rev-vdW-DF2 predicts that PbAuSiTe3 (space group C2/m) has a magnetization M of 0.00 μ_B/atom.
r²SCAN+U gives monoclinic lithium cobalt technetium oxide (Li2CoTcO4) (space group #8) a magnetization M of 0.00 μ_B/atom.
DFT (PBE) predicts that trigonal Mo-Ni-Rh compound MoNi6Rh2 (space group #162) has a magnetization M of 0.10 μ_B/atom.
r2SCAN meta-GGA gives tetragonal CaSO4 (anhydrous calcium sulfate) (space group #121) a magnetization M of 0.00 μ_B/atom.
r2SCAN meta-GGA predicts that rhombohedral MoCrSb2O6 (space group #146) has a magnetization M of 0.00 μ_B/atom.
PBE+U predicts that Mg2NiFeO4 (space group Cc) has a magnetization M of 0.25 μ_B/atom.
r2SCAN meta-GGA predicts that tetragonal Sn3Ru2 has a magnetization M of 0.00 μ_B/atom.
rev-vdW-DF2 gives orthorhombic PdI2Br2 (space group #55) a magnetization M of 0.00 μ_B/atom.
r2SCAN meta-GGA predicts that monoclinic calcium nickel cobalt oxide (CaNi2CoO6) (space group #12) has a magnetization M of 0.00 μ_B/atom.
HSEsol predicts that hexagonal lithium niobium selenide (LiNbSe2) (space group #194) has a magnetization M of 0.00 μ_B/atom.
DFT (PBE) predicts that orthorhombic potassium sodium iron oxide (KNaFe2O4) (space group #20) has a magnetization M of 0.00 μ_B/atom.
r2SCAN meta-GGA gives rhombohedral tungsten iridium boride (WIr2B3) (space group #155) a magnetization M of 0.00 μ_B/atom.
r2SCAN meta-GGA predicts that trigonal Ba-Rh compound Ba7Rh13 (space group #164) has a magnetization M of 0.00 μ_B/atom.
r2SCAN meta-GGA predicts that LiSO3F (space group P1) has a magnetization M of 0.00 μ_B/atom.
r2SCAN meta-GGA predicts that monoclinic cobalt thallium oxide (CoTl8O) (space group #12) has a magnetization M of 0.00 μ_B/atom.
r2SCAN meta-GGA gives Mn2NiAuSn2 (space group P-4m2) a magnetization M of 1.34 μ_B/atom.